At the RPBE level, the (0001) hexagonal Li3Bi surface (space group P63/mmc, no. 194) (17.0 Å slab) (remark: doubtful: it includes the strain energy of another functional's geometry) shows a specific surface energy of 0.3 J m⁻². According to PBE, trigonal In2CO (space group P3m1, no. 156) has an average volume per atom of 17 Å³/atom. At the PBE level, the (100) monoclinic NbWSi4 surface (space group C2/m, no. 12) (4.0 Å slab) shows an average nearest-neighbor distance ⟨d_NN⟩ of 2.533 angstrom, a film thickness measured between the outermost atomic centers of 2.490 angstrom and a shortest nearest-neighbor distance of 2.489 angstrom. According to vdW-DF-C09, a sheet of GeGa2Te4 (space group R3m) (1 layer) has a density of states within about 0.2 eV of the Fermi energy of 0.251 states/eV per atom. According to rev-vdW-DF2, Pt_{Ni} in hexagonal MoNiP (space group P-62m, no. 189) (1 out of 9) has a density of states within about 0.4 eV of the Fermi energy of 0.643 states/eV per atom. At the rev-vdW-DF2 level, a 2D sheet of monoclinic Hf2ZrSe6 (space group C2/m, no. 12) (number of layers: 1) shows an EA of 5.3 eV. At the PBEsol level, the (11-20) rhombohedral GaSbP6 surface (space group R3m, no. 160) (10.9 Å slab) shows a vacuum work function of 4.7 eV. According to PET-OMAD-S (machine-learned potential), As_{Ge} in tetragonal LiBe2PbGe (space group P4/nmm, no. 129) (1 out of 6) has a substitution energy E_sub of -0.1 eV.